| Compound | Symmetry | Functional | E_form [eV/atom] |
|---|---|---|---|
| ordered AgIn₀.₅Al₀.₅Te₂ | #82 | r²SCAN+rVV10 | -0.36 |